Computed values

Task: estimate the PET-MAD-S 1.6+D3(BJ) (machine-learned potential) result for InCdAsS (#160).
Answer: elastic stiffness c44 17.07 GPa, Poisson's ratio ν$_H$ in the Hill approximation 0.349, longitudinal acoustic velocity (polycrystalline average) 4.042 km/s, polycrystalline shear wave velocity 1.945 km/s and elastic-constant Debye temperature T$_D$ 218.1 K

Task: estimate the PET-OMat-S (machine-learned potential) result for Ti7C2N5 (R-3m).
Answer: elastic stiffness c44 175.7 GPa and Poisson's ratio ν$_H$ in the Hill approximation 0.233

Q: What does DFT-r2SCAN give for CoMgLi$_2$N$_2$ (#160) (remark: not the ground state)?
A: The elastic stiffness c44 is 97.94 GPa, the largest local magnetic moment (spin contribution) is 2.388 μB, the Poisson's ratio ν$_H$ in the Hill approximation is 0.214, the longitudinal acoustic velocity (polycrystalline average) is 8.047 km/s, the polycrystalline shear wave velocity is 4.854 km/s and the elastic-constant Debye temperature T$_D$ is 748.7 K.

Task: estimate the MACE-MPA-0 (machine-learned potential) result for AgTi$_2$Zr$_3$ (#123).
Answer: elastic stiffness c44 55.49 GPa, Poisson's ratio ν$_H$ in the Hill approximation 0.360, longitudinal acoustic velocity (polycrystalline average) 4.676 km/s, polycrystalline shear wave velocity 2.188 km/s and elastic-constant Debye temperature T$_D$ 268.8 K

Q: What does SevenNet-0 (machine-learned potential) give for NiPt$_2$Cr (#123)?
A: The elastic stiffness c44 is 89.44 GPa and the Poisson's ratio ν$_H$ in the Hill approximation is 0.329.

Task: estimate the PET-OMat-S (machine-learned potential) result for EuHBr (P4/nmm).
Answer: elastic stiffness c44 23.07 GPa and Poisson's ratio ν$_H$ in the Hill approximation 0.219

Task: estimate the DFT-PBEsol result for Li2CdSiSe4 (I-42m).
Answer: elastic stiffness c44 15.28 GPa, Poisson's ratio ν$_H$ in the Hill approximation 0.330, longitudinal acoustic velocity (polycrystalline average) 3.714 km/s, polycrystalline shear wave velocity 1.872 km/s and elastic-constant Debye temperature T$_D$ 218.5 K

Task: estimate the EAM (force field) result for Pd$_5$Fe$_4$ (#139).
Answer: elastic stiffness c44 84.62 GPa, Poisson's ratio ν$_H$ in the Hill approximation 0.359, longitudinal acoustic velocity (polycrystalline average) 4.960 km/s, polycrystalline shear wave velocity 2.328 km/s and elastic-constant Debye temperature T$_D$ 328.2 K